Calculated properties

We ran MACE-MPA-0 (machine-learned potential) on Sn4PbMgSe5S [Pm, #6] (remark: doubtful: the cell and its end members may not have kept one structure) and found that its energy of mixing from MgPbSn4Se6 and MgPbSn4S6 in the P2/m structure is -4.186 meV/atom.